Calculated properties

GaVS4 in Pnc2 by PET-OMAD-S (machine-learned potential) (remark: without LO-TO splitting) -> highest zone-center phonon frequency 383 cm-1
Hg3CaSTe3 in Amm2, #38 by PBEsol (remark: without LO-TO splitting) -> highest zone-center phonon frequency 222 cm-1
CrTi2N3 in I4/mmm, #139 by MACE-MPA-0 (machine-learned potential) (remark: without LO-TO splitting) -> highest zone-center phonon frequency 480 cm-1
Ga2In2PSb3 in P-4m2, #115 by PET-OMat-S (machine-learned potential) (remark: without LO-TO splitting) -> highest zone-center phonon frequency 276 cm-1
MgAsF5 in Immm by PET-MAD-S 1.6 (machine-learned potential) (remark: without LO-TO splitting) -> highest zone-center phonon frequency 741 cm-1
KBaBi in P-62m by N12 (remark: without LO-TO splitting) -> highest zone-center phonon frequency 140 cm-1
ZnMg4S5 in R3m, #160 by PBEsol (remark: without LO-TO splitting) -> highest zone-center phonon frequency 411 cm-1
ZnRu3 in Imm2, #44 by MACE-MPA-0 (machine-learned potential) (remark: without LO-TO splitting) -> highest zone-center phonon frequency 197 cm-1
ZrIn3Bi3Te8 in R-3m, #166 by PET-OMAD-S (machine-learned potential) (remark: without LO-TO splitting) -> highest zone-center phonon frequency 162 cm-1
Ni7W in Fm-3m, #225 by MEAM (force field) (remark: without LO-TO splitting) -> highest zone-center phonon frequency 354 cm-1
W2Hf5 in R-3m, #166 by PBEsol (remark: without LO-TO splitting) -> highest zone-center phonon frequency 156 cm-1
OsBe4Ge in F-43m, #216 by PBEsol (remark: without LO-TO splitting) -> highest zone-center phonon frequency 771 cm-1
Pd6Ga in R-3 by PBEsol (remark: without LO-TO splitting) -> highest zone-center phonon frequency 225 cm-1
PbGe2SSe2 in Imm2 by MACE-MPA-0 (machine-learned potential) (remark: without LO-TO splitting) -> highest zone-center phonon frequency 205 cm-1
Zn3Pd4Mg in P4/mmm, #123 by PBEsol (remark: without LO-TO splitting) -> highest zone-center phonon frequency 299 cm-1
MoTa2O8 in Cmm2, #35 by CHGNet 0.3.0 (machine-learned potential) (remark: without LO-TO splitting) -> highest zone-center phonon frequency 860 cm-1